Computed values

Ta2NbMoB4 in Amm2, (100) surface, ending in TaB over MoB by r²SCAN -> work function φ 3.96 eV
ThCr2Si2-type SrPd2Sb2(101), Pd termination above Sb by r²SCAN -> work function φ 4.83 eV
ScCoC2 in P4/nmm, (111) surface, ending in C over ScC by r²SCAN -> work function φ 3.94 eV
YMg10Ag2 in Fmmm, (001) surface, ending in 2 Mg over 2 Mg and 2 Mg by r²SCAN -> work function φ 3.91 eV
intermetallic Mo5Al22(110) in Fdd2, no. 43, Mo (out of MoAl) termination above 2 Al (out of 5 Al), 2 Al (out of MoAl3), Mo (out of MoAl3), 3 Al, half a plane of Al and 2 Mo by r²SCAN -> work function φ 4.24 eV
intermetallic LaRhSn(11-20) in P-62m, no. 189, 2 La termination above Sn by r²SCAN -> work function φ 2.82 eV
intermetallic Mn2FeAl3(100) in P4/mmm, no. 123, half a plane of Mn2Fe termination above 3 Al by r²SCAN -> work function φ 4.15 eV
TiP2 (titanium phosphide) in Pnma, no. 62, (001) face, P termination above Ti by r²SCAN -> work function φ 4.48 eV
VFeB in P-62m, (11-21) surface, ending in 2 B over 2 V by r²SCAN -> work function φ 4.70 eV
La2RhN3 (lanthanum rhodium nitride) in Immm, no. 71, (011) face, half a plane of N termination above Rh by r²SCAN -> work function φ 4.30 eV
Hf3Zr5N8 in R-3m, (10-11) surface, ending in half a plane of Hf2Zr2 over 4 N by r²SCAN -> work function φ 4.04 eV
Cr5Ge3 (chromium germanide) in I4/mcm, no. 140, (110) face, half a plane of Ge termination above Cr2Ge by r²SCAN -> work function φ 4.66 eV